DFT results

formula & symmetry & case & method & result \\
\hline
Ti$_6$O & C2/m, monoclinic & - & OFR2 & near-Fermi-level density of states (DOS, window half-width ≈ 0.4 eV) 0.859 states/eV per atom \\
Cr$_4$GeSe$_8$ & F-43m, cubic & point defect Se$_\text{Cr}^{×}$, 26-atom simulation cell & r²SCAN+rVV10 & near-Fermi-level density of states (DOS, window half-width ≈ 0.4 eV) 0.146 states/eV per atom; spin polarization ratio near the Fermi energy 19.12 %; net spin magnetization integrated over the cell 20.2 Bohr magnetons; maximum site-projected spin moment 2.991 Bohr magnetons \\
Pd$_2$Cu$_3$Ga$_8$ & Cmmm, orthorhombic & - & r2SCAN meta-GGA & near-Fermi-level density of states (DOS, window half-width ≈ 0.4 eV) 0.289 states/eV per atom \\
TiTa$_2$Ru$_6$Al$_3$ & P-3m1, trigonal & point defect V$_\text{Ru}^{×}$ (next to 4 Al and 4 Ta), 36-atom simulation cell & DFT (PBEsol) & near-Fermi-level density of states (DOS, window half-width ≈ 0.4 eV) 0.495 states/eV per atom \\